Simulation summary

NaVO3 [R-3] | DFT-PBEsol (remark: without LO-TO splitting) | highest-frequency Γ mode without LO–TO splitting 827 cm^-1
farringtonite Mg3(PO4)2 [P2_1/c] | DFT-r2SCAN (remark: without LO-TO splitting) | highest-frequency Γ mode without LO–TO splitting 1146 cm^-1
Lu2TiO5 [P-1] | DFT-r2SCAN (remark: without LO-TO splitting) | highest-frequency Γ mode without LO–TO splitting 791 cm^-1
TiGeO4 [P2_1/c] | DFT-r2SCAN (remark: without LO-TO splitting) | highest-frequency Γ mode without LO–TO splitting 822 cm^-1
NbSe2I2 [P-1] | r2SCAN+rVV10 (remark: without LO-TO splitting) | highest-frequency Γ mode without LO–TO splitting 340 cm^-1
CaSc2O4 [Fd-3m] | DFT-r2SCAN (remark: without LO-TO splitting) | highest-frequency Γ mode without LO–TO splitting 637 cm^-1
LiNpO4 [R-3m] | DFT-r2SCAN (remark: without LO-TO splitting) | highest-frequency Γ mode without LO–TO splitting 785 cm^-1
Lu2AgCuTe4 [P-4] | r2SCAN+rVV10 (remark: without LO-TO splitting) | highest-frequency Γ mode without LO–TO splitting 162 cm^-1